DFT results

formula & space group & case & functional & remark & result \\
\hline
FeCo6NiPd intermetallic & Cm, monoclinic & - & PBEsol & - & density of states within about 0.4 eV of the Fermi level 1.026 states/eV per atom; spin polarisation near the Fermi level -58.24 %; largest spin moment on one atom 2.599 μB; energy of mixing from FeCo6Pd2 and FeCo6Ni2 in the C2/m structure 3.109 meV/atom \\
Ge3C2 & I-4m2 & neutral Ge vacancy (site 1 of 4), 50-atom cell & GFN1-xTB (tight binding) & - & density of states within about 0.4 eV of the Fermi level 0.160 states/eV per atom \\
hafnium tungsten ruthenium carbide HfWRuC & P-6m2, hexagonal & neutral interstitial hydrogen, supercell of 32 atoms & vdW-DF-cx & - & density of states within about 0.4 eV of the Fermi level 0.514 states/eV per atom \\
yttrium platinum nickel silicide Y2PtNi3Si4 & P-4m2, tetragonal & substitutional lead impurity at the silicon site (site 1 of 3), substitution level 1/16 & BEEF-vdW & - & density of states within about 0.4 eV of the Fermi level 0.488 states/eV per atom \\
CrCuAl2 intermetallic & P4/mmm, tetragonal & substitutional manganese impurity at the chromium site, substitution level 1/8 & PBEsol & - & density of states within about 0.4 eV of the Fermi level 0.546 states/eV per atom; spin polarisation near the Fermi level 7.57 %; largest spin moment on one atom 2.063 μB \\
manganese molybdenum phosphide MnMoP2 & P63/mmc, hexagonal & - & HSE12s & - & density of states within about 0.4 eV of the Fermi level 0.336 states/eV per atom; spin polarisation near the Fermi level -49.68 %; largest spin moment on one atom 3.229 μB \\
RhPd3 & Pm-3m & neutral Pd vacancy, 32-atom cell & r²SCAN+SOC & - & density of states within about 0.4 eV of the Fermi level 1.562 states/eV per atom \\
MgScCu2 intermetallic & Fm-3m, cubic & substitutional tin impurity at the magnesium site, substitution level 1/8 & PBEsol+SOC & - & density of states within about 0.4 eV of the Fermi level 0.569 states/eV per atom \\
CaNi4Ga8 intermetallic & C2/m, monoclinic & - & HSE06 & - & density of states within about 0.4 eV of the Fermi level 0.267 states/eV per atom \\
tantalum vanadium silicide Ta2VSi2 & P4/mbm, tetragonal & - & PBEsol+SOC & - & density of states within about 0.4 eV of the Fermi level 0.647 states/eV per atom \\
iron disilicide & P4/mmm, tetragonal & substitutional ruthenium impurity at the silicon site, substitution level 1/16 & HISS & - & density of states within about 0.4 eV of the Fermi level 0.147 states/eV per atom \\
TiPd9Al2 intermetallic & P4/mmm, tetragonal & substitutional platinum impurity at the palladium site (site 3 of 4), substitution level 1/36 & r2SCAN & - & density of states within about 0.4 eV of the Fermi level 0.590 states/eV per atom \\
scandium oxide Sc5O2 & P-1, triclinic & substitutional vanadium impurity at the scandium site (site 3 of 3), substitution level 1/20 & MS-B86bl & - & density of states within about 0.4 eV of the Fermi level 0.923 states/eV per atom \\
Rh3Al intermetallic & P4/mbm, tetragonal & substitutional cobalt impurity at the rhodium site (12-fold site), substitution level 1/24 & PBEsol+SOC & - & density of states within about 0.4 eV of the Fermi level 0.926 states/eV per atom; net spin moment of the cell 1.237 μB; largest spin moment on one atom 1.235 μB; largest orbital moment on one atom, in size 0.110 μB \\
ScCuGa2 & Cmcm & - & HSE06 & - & density of states within about 0.4 eV of the Fermi level 0.309 states/eV per atom \\
Ca3PdZn8 intermetallic & C2/m, monoclinic & - & r2SCAN & - & density of states within about 0.4 eV of the Fermi level 0.396 states/eV per atom \\
Zr4InC2S & P-6m2, hexagonal & neutral carbon self-interstitial, supercell of 32 atoms & PBEsol & doubtful: the average over energy may be far from the value at the Fermi level itself, and can even change the other way & density of states within about 0.4 eV of the Fermi level 0.333 states/eV per atom \\
IrRh6Co7 intermetallic & P3m1, trigonal & substitutional ruthenium impurity at the cobalt site (site 4 of 7), 14.3% Ru substitution & LDA & - & density of states within about 0.4 eV of the Fermi level 1.342 states/eV per atom; spin polarisation near the Fermi level 2.37 %; net spin moment of the cell 8.741 μB; largest spin moment on one atom 1.537 μB \\
nickel monoboride & Pnma, orthorhombic & - & r2SCAN & - & density of states within about 0.4 eV of the Fermi level 0.392 states/eV per atom; shear modulus (Hill average) 122.8 GPa; Young's modulus (Hill average) 320.6 GPa; Poisson's ratio (Hill average) 0.305; longitudinal speed of sound in a polycrystal 7.757 km/s; transverse speed of sound in a polycrystal 4.106 km/s \\
V12Cr2FeRu & I4/mmm & - & LDA & - & density of states within about 0.4 eV of the Fermi level 1.080 states/eV per atom \\
strontium gold gallium germanide Sr2AuGa4Ge3 & P-4m2, tetragonal & substitutional cadmium impurity at the gold site, substitution level 1/4 & HSEsol & - & density of states within about 0.4 eV of the Fermi level 0.268 states/eV per atom \\
calcium copper gallium silicide Ca2Cu4GaSi3 & P-4m2, tetragonal & neutral missing copper atom (site 3 of 3), supercell of 30 atoms & r²SCAN+SOC & - & density of states within about 0.4 eV of the Fermi level 0.372 states/eV per atom \\
Sr3TaGa2O9 & P-3m1 & Si substituting for Ga, 1 in 4 & HSE06 & - & density of states within about 0.4 eV of the Fermi level 0.278 states/eV per atom \\
HfNbRh6 & P-6m2 & - & r²SCAN+SOC & - & density of states within about 0.4 eV of the Fermi level 0.792 states/eV per atom \\
Mg3Pd3In & R-3m & Au substituting for Pd, 1 in 12 & PBEsol & - & density of states within about 0.4 eV of the Fermi level 0.365 states/eV per atom \\
LaAuBi2 intermetallic & P4/nmm, tetragonal & substitutional nickel impurity at the gold site, substitution level 1/8 & PBEsol & - & density of states within about 0.4 eV of the Fermi level 0.490 states/eV per atom \\
vanadium hafnium sulfide VHf2S6 & P-31m, trigonal & - & LDA & - & density of states within about 0.4 eV of the Fermi level 0.438 states/eV per atom; spin polarisation near the Fermi level 78.60 %; largest spin moment on one atom 1.025 μB \\
ScNi2Zn10 intermetallic & P-1, triclinic & neutral scandium antisite on the nickel site (site 2 of 2), supercell of 26 atoms & r2SCAN & - & density of states within about 0.4 eV of the Fermi level 0.383 states/eV per atom \\
titanium monoselenide & Cmme, orthorhombic & - & LDA & - & density of states within about 0.4 eV of the Fermi level 0.722 states/eV per atom \\
W2Mo7Pt3 & Pm & Ti substituting for Mo (site 3 of 4), 1 in 14 & r2SCAN & - & density of states within about 0.4 eV of the Fermi level 0.820 states/eV per atom \\
YMnCo4 intermetallic & F-43m, cubic & - & rev-vdW-DF2 & - & density of states within about 0.4 eV of the Fermi level 1.117 states/eV per atom; spin polarisation near the Fermi level -62.06 %; largest spin moment on one atom 3.623 μB \\
YPd8Ga4 intermetallic & C2/m, monoclinic & - & r²SCAN+rVV10 & - & density of states within about 0.4 eV of the Fermi level 0.389 states/eV per atom \\